Simulation summary

compound  space group  system  method  remark  result
AlEt3 adsorbed on bare TiN(100)  -  coverage 0.86 per nm², intact  rev-vdW-DF2  -  shortest bond from adsorbate Al to surface N 1.96 angstrom
gaseous Zn(NHtBu)2  -  name: bis(tert-butylamido)zinc  ωB97M-V//ωB97X-D3(BJ)  not checked against measurements  vertical IP 7.92 eV; first adiabatic ionization energy 7.62 eV
fault with slip vector ½ × 1/6[11$\bar{2}$] on (111) in a random fcc Al$_{0.667}$Zn$_{0.333}$ alloy  -  segregation not included  PBEsol on r2SCAN geometries  not checked against measurements  E$_{GSF}$ 155 mJ/m²
InGaZnO$_4$ (amorphous)  -  In atom (bonded to 4 O and 1 H; to 5 O without the defect; 1.83 Å from the defect) at an O vacancy holding one H (charge +1; as H on metal; the missing O was bonded to 3 In and 1 Zn; nearest metals Zn at 1.9 Å, In at 2.0 Å, In at 2.4 Å, In at 2.4 Å and Ga at 3.5 Å)  LAK on r2SCAN geometries  such values missed their lab check, which had only other elements; a learned potential made the glass  C_Q(¹¹⁵In) 87 MHz
Mo(C$_6$H$_6$)(CO)$_3$* on Mo(110)  -  -  optB88-vdW//rev-vdW-DF2  the same calculation in rev-vdW-DF2 missed its lab check  adsorption energy ΔE$_{ads}$ (exothermic negative) -5.06 eV; formation energy relative to Mo(s), CH$_4$(g), H$_2$O(g) and H$_2$(g) 6.84 eV
amorphous SiO$_2$ film surface with an areal OH density of 4.1/nm²  -  reaction FC6H4NH2 → C6H5FN* + H* (by N-H scission, opening one of the surface's Si-O bonds), 1.45 nm² supercell, gas pressure 10 Pa  transition-state theory on rev-vdW-DF2//r2SCAN+rVV10  this method missed its lab check on sticking probabilities; one patch of a glass that a learned potential made; the product can fall back, so it assumes a further step that takes 1 s; the slab has a lower form; with estimated vibrations  log10(net TOF / s⁻¹) at 150 °C, without competing reactions -11.1; log10(net TOF / s⁻¹) at 250 °C, without competing reactions -11.6; log10(net TOF / s⁻¹) at 350 °C, without competing reactions -12.0; log10(net TOF / s⁻¹) at 450 °C, without competing reactions -12.4
aqueous cleavage of the Ti-N bond of Ti(OOH)(OH)2-NHTi(OH)3 (a cluster model of titanium nitride in peroxide) by H3PO4  -  plus 3 explicit H2O, etchant conc. 1 M, route beginning with attachment of the incoming group to the metal  ωB97M-V/SMD//B3LYP-D4  this method missed its lab check; the metal has fewer neighbors than in many solids, so may react far more easily than its film; the metal may hold too few waters; ωB97M-V's barriers on metals are below measured ones; forms with a further bridge, which can be much lower, were left out  gas-phase electronic contribution to the activation free energy at 25 °C 99.3 kJ mol⁻¹; solvation contribution to the Gibbs free energy of activation (implicit solvent, 25 °C) -69.5 kJ mol⁻¹; ZPE contribution to ΔG‡ at 25 °C 6.1 kJ mol⁻¹; thermal enthalpy contribution to ΔG‡ at 25 °C -1.9 kJ mol⁻¹; −TΔ‡S (25 °C) 3.9 kJ mol⁻¹
aqueous cleavage of the B-N bond of B(OH)2-NHB(NH2)2 (a cluster model of boron nitride) by F⁻  -  1 M etchant, 3 more waters treated explicitly, associative channel  ωB97M-V/SMD//B3LYP-D4  this method missed its lab check  gas-phase electronic contribution to the activation free energy at 25 °C -16.3 kJ mol⁻¹; solvation contribution to the Gibbs free energy of activation (implicit solvent, 25 °C) 17.2 kJ mol⁻¹; ZPE contribution to ΔG‡ at 25 °C 10.8 kJ mol⁻¹; thermal enthalpy contribution to ΔG‡ at 25 °C -6.0 kJ mol⁻¹; −TΔ‡S (25 °C) 67.4 kJ mol⁻¹
wurtzite ZnO  -  (0001) film at -1% biaxial strain  r2SCAN+rVV10  not checked against measurements  lattice parameter a 3.193 angstrom; lattice parameter c 5.251 angstrom
the aqueous cleavage of the Si-O bond of Si(OSiH3)2(CH3)-OSiH3 (a cluster model of a low-k organosilicate) by water (helped by H2SO4)  -  3 further explicit waters, etchant at 1 mol/L, its parts already together, associative path  PBE0-D3(BJ)/SMD//B3LYP-D4  this method missed its lab check; in ωB97M-V/SMD it lies below a neighboring minimum, so is no barrier from that side  free energy of TS1 with respect to the isolated reactants at 25 °C (Si–O formation with 2 H transfers) 84.0 kJ mol⁻¹
reactant complex of the gas-phase reaction Hf(N(CH3)2)3Cp + C6H5OH → Hf(OC6H5)(N(CH3)2)2Cp + HN(CH3)2  -  singlet; second reactant: a molecular model of a phenolic hydroxyl; surface modeled: an oxidised carbon mask, or a resist  ωB97X-D3(BJ)  -  distance between the Hf and N atoms whose bond is broken in the reaction 2.11 angstrom; Hf-N Mayer bond order (bond broken by the reaction) 0.82; distance between the H and O atoms whose bond is broken in the reaction 0.99 angstrom; H-O Mayer bond order (bond broken by the reaction) 0.88; r(Hf–O) for the bond made in the reaction 3.46 angstrom; Mayer bond order of the new Hf–O bond made by the reaction 0.09
a free-standing (-101) film of 8 cation layers cut from monoclinic (P21/c) HfO2  -  with 3 × (O added as a peroxide) on each face per 35 Å² cell  r2SCAN+rVV10  not checked against measurements  mean bond length of peroxide O bound to 3 cations (at the surface) 2.20 Å; mean Bader charge of peroxide O bound to 3 cations (at the surface) -0.76 e
Be and Ti co-doped wurtzite GaN (16.7% and 16.7% of cation sites, respectively)  -  fully relaxed, single Ga$_{32}$Be$_8$Ti$_8$N$_{48}$ SQS, single domain  DFT-LDA  not checked against measurements  piezoelectric stress coefficient e$_{33}$ 1.40 C m⁻²; piezoelectric stress coefficient e$_{31}$ -0.40 C m⁻²; piezoelectric stress coefficient e$_{15}$ -0.18 C m⁻²; piezoelectric stress constant e$_{31}$,f of a clamped thin film -0.93 C m⁻²
reaction ZnH(OH)(g) + e⁻ → Zn(OH)⁻(g) + H(g)  -  -  r2SCAN-D4//ωB97X-D3(BJ)  not checked against measurements  E$_{th}$ (thermochemical, 0 K) 1.93 eV
[Ga(H$_2$O)$_6$]³⁺(aq) + NO$_3$⁻(aq) ⇌ [Ga(NO$_3$)(H$_2$O)$_5$]²⁺(aq) + H$_2$O  -  ligand, in any protonation state: nitrate  r2SCAN-D4/SMD//B3LYP-D4 with no outer waters  the same calculation in ωB97M-V/SMD missed its lab check; the method's mean absolute error on like measurements is 8.8 log units  log K for binding at 25 °C 3.4
Lu2Cu2In  P4/mbm  r2SCAN structure  r²SCAN  -  areal ballistic conductance for transport normal to the (001) plane 0.742 ×10¹⁵ S/m²; areal ballistic conductance for transport normal to the (100) plane 0.461 ×10¹⁵ S/m²; areal ballistic conductance for transport normal to the (110) plane 0.441 ×10¹⁵ S/m²; areal ballistic conductance for transport normal to the (101) plane 0.744 ×10¹⁵ S/m²; areal ballistic conductance for transport normal to the (111) plane 0.726 ×10¹⁵ S/m²
beta-silicon nitride  P6$_3$/m  defect pair of a C substitutional on Si and a Hf substitutional on Si, charge -1, C1 but nearly Cs symmetry, local vibrational mode: the only one, mainly a stretch of N-C  r²SCAN  -  mode kinetic energy fraction on the defect C 0.55; mode kinetic energy fraction on N at 1.38 Å from the defect's C 0.40; tilt of the defect C atom's oscillation direction away from the c-axis 90 °
an isolated pair of neutral Ar and Nb atoms  -  lowest electronic state found, relative to the separate atoms  scalar-relativistic PBE0  not checked against measurements  potential energy of interaction with the atoms 0.25 Å apart 7993.6 eV; potential energy of interaction with the atoms 0.3 Å apart 5263.9 eV; potential energy of interaction with the atoms 0.35 Å apart 3673.4 eV; potential energy of interaction with the atoms 0.4 Å apart 2579.8 eV; potential energy of interaction with the atoms 0.45 Å apart 1835.5 eV; potential energy of interaction with the atoms 0.5 Å apart 1347.3 eV
P-substituted 3C-SiC (F-43m) at a doping level of 1.5×10²¹ atoms/cm³ (3.12% of Si lattice positions)  -  neutral dopants on a regular lattice, r2SCAN cell of the dopant-free crystal  r²SCAN  not checked against measurements  average relative lattice constant change expected on relaxing the supercell -0.137 %; lattice strain Δa/a$_0$ normalised by the number of dopant atoms per unit volume -0.91 Å³; calculated strain-induced band-gap shift (dopant lattice strain only) -0.003 eV
dissociative electron capture by gaseous RuF$_2$ to give RuF + F⁻  -  -  ωB97M-V//ωB97X-D3(BJ)  not checked against measurements  E$_{th}$ (thermochemical, 0 K) 1.70 eV
polar orthorhombic (Pca21) Hf0.5Zr0.5O2 with Ti on 6.25% of the cation sites  -  (111) film at +2% biaxial strain, one quasi-random Hf15Zr15Ti2O64 cell, single domain, axis 1 the long one and 3 along the polarization as counted from fluorite  r2SCAN+rVV10  not checked against measurements  stiffness matrix element C11 244 GPa; stiffness matrix element C22 366 GPa; stiffness matrix element C33 367 GPa; stiffness matrix element C23 107 GPa; stiffness matrix element C13 54 GPa; stiffness matrix element C12 79 GPa
gaseous HfBr⁻  -  triplet, anion of: hafnium monobromide  ωB97X-D3(BJ)  -  Hf Hirshfeld charge -0.58 e; Br Hirshfeld charge -0.42 e; integrated spin density on the Hf atom (Hirshfeld partitioning) 1.96; integrated spin density on the Br atom (Hirshfeld partitioning) 0.04
Ga on Al's site near the interface of amorphous Al2O3 on amorphous InGaZnO4  -  1.8 Å into the amorphous Al2O3 from interface 1, at a site bonded to 4 O, Fermi level at the VBM of amorphous InGaZnO4, against α-Ga and fcc Al  r²SCAN  one site in one model; not checked against measurements  defect formation energy in charge state 0 2.86 eV
gaseous Ir(PF3)3  -  name: tris(trifluorophosphine)iridium  B2GP-PLYP-D3(BJ)//ωB97X-D3(BJ)  not checked against measurements  vertical IP 8.26 eV; first adiabatic ionization energy 7.47 eV; vertical electron affinity 2.44 eV; adiabatic EA 3.42 eV; anion vertical electron detachment energy (VEDE) 4.52 eV